At the r2SCAN+rVV10 level, SrO(100)/hexagonal CuI(11-20) shows an interface separation energy of 0.557 J m-2, a shortest interfacial contact distance of 1.94 angstrom and an interfacial dipole energy of -2.26 eV.
At the r2SCAN+rVV10 with HSE06 band edges level, cubic CdSe(110) grown on tetragonal GeO2(110) shows a VBO (CdSe − GeO2) of 2.10 eV and a CBO (CdSe − GeO2) of -0.264 eV.
At the r2SCAN+rVV10 level, Fm-3m Ir(100) on Fm-3m NbN(100) shows an interface separation energy of 4.30 J m-2, a shortest interfacial contact distance of 2.11 angstrom and a work function of Ir minus that of NbN of 2.60 eV.
At the r2SCAN level, 413 MAX phase AlTi4N3 shows a bulk modulus B0 of 213 GPa. When it is measured, the bulk modulus is 216 GPa (MAX phase).